Q: What does G0W0@ωB97X-D3(BJ)//ωB97X-D3(BJ) give for gaseous GeMe3(CH2Ph) (name: (benzyl)trimethylgermane)?
A: The vertical ionization energy from occupied level 1 (counted from the HOMO, degenerate levels as one) is 8.4 eV, the vertical ionization energy from occupied level 2 (counted from the HOMO, degenerate levels as one) is 9.0 eV, the vertical ionization energy from occupied level 3 (counted from the HOMO, degenerate levels as one) is 10.5 eV, the vertical ionization energy from occupied level 4 (counted from the HOMO, degenerate levels as one) is 10.7 eV, the vertical ionization energy from occupied level 5 (counted from the HOMO, degenerate levels as one) is 12.0 eV and the vertical ionization energy from occupied level 6 (counted from the HOMO, degenerate levels as one) is 12.6 eV.

Q: What does RPBE + harmonic transition-state theory on rescaled r2SCAN geometries and vibrations give for interstitial sulfur diffusion in Rh-Al compound RhAl (space group Pm-3m) (S2 pressure of 1 bar, dilute limit assumed, compound phases excluded) (remark: not checked against measurements; the small cell strains the interstitial, raising its energy; the small cell strains the saddle, raising its energy)?
A: The log10 P (permeability in atoms/m/s, T = 100 °C) is -53.9, the log10 P (permeability in atoms/m/s, T = 400 °C) is -22.1 and the log10 P (permeability in atoms/m/s, T = 800 °C) is -7.3.

Task: estimate the HSE06 ΔSCF on r2SCAN geometries result for an O atom (of a hydroxyl; neighbours Zn at 1.96 Å (which has 4 O), Zn at 2.18 Å (5 O), In at 2.28 Å (6 O); H at 1.000 Å; 1.0 Å from the defect) at interstitial H (charge -1; as a hydroxyl; nearest metals Zn at 2.5 Å, Zn at 2.7 Å, In at 2.8 Å, Zn at 2.8 Å and In at 3.1 Å) in amorphous indium zinc oxide with an atomic In:Zn ratio of 1:2 (remark: a learned potential made the glass; it may ionize in a larger cell; metals trap two of the electrons, and in HSE06 such forms are almost never as stable as charge +1; includes a lasting rearrangement of the glass; without the cell's charged background, about 0.2 eV higher per unit of positive charge).
Answer: O 1s binding energy relative to the average for oxygen in the defect-free film 1.23 eV

Q: What does harmonic transition-state theory on rev-vdW-DF2 give for the reaction Ru(CH2CHCHCH2)(PhEt)* → Ru(cyclo[C(CH2CH2)CHCHCHCHCH])(CH2CHCHCH2)* + H* on Ru(10-15) precovered with 11.8 H per nm² (1.69 nm² cell, PhEt: ethylbenzene) (remark: this method missed its lab check on clean surfaces' barriers; may be too fast, as any rise to the separated fragments isn't counted)?
A: The log10 γ (reaction probability per gas-phase collision with the surface, no blocking by the layer, 300 °C) is 0.0.